{"compound": "SnSi₉", "space_group": "Cm, monoclinic", "system": "neutral V_Si (site 8 of 9), 30-atom host supercell, Sn-rich regime", "method": "MACE-MPA-0 (machine-learned potential)", "defect formation enthalpy ΔH_f [eV]": 2.64}
{"compound": "Mo₆GaSb", "space_group": "Pm3̄, cubic", "system": "neutral V_Sb, 32-atom supercell, referenced to the pure elements", "method": "PET-OMat-S (machine-learned potential)", "defect formation enthalpy ΔH_f [eV]": 2.12}
{"compound": "TaNbC₂", "space_group": "P4/mmm, tetragonal", "system": "neutral V_Nb, 32-atom supercell, referenced to the pure elements", "method": "PET-OMAD-S (machine-learned potential)", "defect formation enthalpy ΔH_f [eV]": 4.38}
{"compound": "Ta₃CN₂", "space_group": "P6̄m2, hexagonal", "system": "neutral V_N, 24-atom supercell, referenced to the pure elements", "method": "PBE", "defect formation enthalpy ΔH_f [eV]": 3.76}
{"compound": "γ-LiAlO₂", "system": "neutral V_Al, 32-atom supercell, referenced to the pure elements", "method": "MACE-MPA-0 (machine-learned potential)", "defect formation enthalpy ΔH_f [eV]": 12.96}
{"compound": "GeSb2Se4", "space_group": "R-3m", "system": "neutral Ge vacancy, 28-atom cell, from the pure elements", "method": "SCAN", "remark": "doubtful: it includes the strain energy of another functional's geometry", "defect formation enthalpy ΔH_f [eV]": 0.62}
{"compound": "CaZrNb₂O₈", "space_group": "C2, monoclinic", "system": "neutral V_O (site 1 of 4), 24-atom supercell, referenced to the pure elements", "method": "PBE", "defect formation enthalpy ΔH_f [eV]": 5.39}
{"compound": "BiPd", "space_group": "P6₃/mmc, hexagonal", "system": "neutral V_Pd, 32-atom host supercell, Pd-rich regime", "method": "PBE", "remark": "doubtful", "defect formation enthalpy ΔH_f [eV]": 0.74}
{"compound": "Pd₃Li₃Al₂", "space_group": "Pmm2, orthorhombic", "system": "neutral Oᵢ, 32-atom supercell, referenced to the pure elements", "method": "SevenNet-l3i5 (machine-learned potential)", "defect formation enthalpy ΔH_f [eV]": -4.22}
{"compound": "α-LiGaO₂", "system": "neutral Li_Ga, 28-atom supercell, referenced to the pure elements", "method": "SevenNet-l3i5 (machine-learned potential)", "defect formation enthalpy ΔH_f [eV]": 3.61}
{"compound": "CaMgO₄", "space_group": "P2₁/c, monoclinic", "system": "neutral Ca_Mg, 24-atom supercell, referenced to the pure elements", "method": "PBE", "remark": "doubtful: it includes the strain energy of another functional's geometry", "defect formation enthalpy ΔH_f [eV]": -0.06}
{"compound": "Zn₄SeTe₃", "space_group": "Amm2, orthorhombic", "system": "neutral V_Te (site 2 of 2), 32-atom supercell, referenced to the pure elements", "method": "r2SCAN", "defect formation enthalpy ΔH_f [eV]": 3.32}